{"compound": "wurtzite BeO", "space_group": "P63mc", "method": "AFQMC on cohesion (against r2SCAN)", "AFQMC correction to the cohesive energy [eV per atom]": -0.10}
{"compound": "orthorhombic beryllium silicon nitride", "method": "AFQMC on cohesion (against r2SCAN)", "AFQMC correction to the cohesive energy [eV per atom]": 0.01}
{"compound": "BeBCN3", "space_group": "P1", "method": "AFQMC on cohesion (against r2SCAN)", "AFQMC correction to the cohesive energy [eV per atom]": -0.11}
{"compound": "spinel silicon nitride", "method": "AFQMC on cohesion (against r2SCAN)", "AFQMC correction to the cohesive energy [eV per atom]": 0.11}
{"compound": "NaAlC", "space_group": "P4/nmm", "method": "AFQMC on cohesion (against r2SCAN)", "AFQMC correction to the cohesive energy [eV per atom]": -0.05}
{"compound": "rock salt barium monoxide", "method": "AFQMC on cohesion (against r2SCAN)", "AFQMC correction to the cohesive energy [eV per atom]": -0.08}
{"compound": "BeCN2", "space_group": "Cmc21", "method": "AFQMC on cohesion (against r2SCAN)", "AFQMC correction to the cohesive energy [eV per atom]": -0.09}
{"compound": "CaNaN", "space_group": "F-43m", "method": "AFQMC on cohesion (against r2SCAN)", "AFQMC correction to the cohesive energy [eV per atom]": -0.12}
{"compound": "AlPO4 (aluminum orthophosphate)", "space_group": "I-4", "method": "AFQMC on cohesion (against r2SCAN)", "AFQMC correction to the cohesive energy [eV per atom]": -0.01}
{"compound": "Cu2IBr", "space_group": "P-4m2", "method": "AFQMC on cohesion (against r2SCAN+rVV10)", "AFQMC correction to the cohesive energy [eV per atom]": -0.12}
{"compound": "NaTlO2", "space_group": "I41/amd", "method": "AFQMC on cohesion (against r2SCAN)", "AFQMC correction to the cohesive energy [eV per atom]": 0.02}
{"compound": "sphalerite-type cadmium selenide", "method": "AFQMC on cohesion (against r2SCAN+rVV10)", "AFQMC correction to the cohesive energy [eV per atom]": -0.15}